- KTl2BiCl6 (R3, rhombohedral): r2SCAN shifted to the HSE06 gap + spin-orbit coupling zero-frequency electronic refractive index 1.95, electronic part of the relative permittivity (εel) 3.79, n(589 nm) 2.02, long-wavelength refractive-index anisotropy 0.034, refractive-index anisotropy at 589 nm 0.038, Abbe number 16
- C18H30N8NiO10 (P-1): r2SCAN+rVV10 shifted to the HSE06 gap zero-frequency electronic refractive index 1.75, electronic part of the relative permittivity (εel) 3.08, n(589 nm) 1.82, long-wavelength refractive-index anisotropy 0.462, refractive-index anisotropy at 589 nm 0.567, Abbe number 15
- YCuSe2 (P3m1, trigonal): r2SCAN shifted to the HSE06 gap zero-frequency electronic refractive index 2.78, electronic part of the relative permittivity (εel) 7.75, n(589 nm) 3.14, long-wavelength refractive-index anisotropy 0.012, refractive-index anisotropy at 589 nm 0.019, lowest photon energy with direct absorption coefficient α_dir ≥ 1 μm⁻¹ 2.52 eV
- CsAg2CeCl6 (R-3): r2SCAN+U shifted to the HSE06 gap zero-frequency electronic refractive index 1.62, electronic part of the relative permittivity (εel) 2.61, n(589 nm) 1.63, long-wavelength refractive-index anisotropy 0.018, refractive-index anisotropy at 589 nm 0.020, Abbe number 51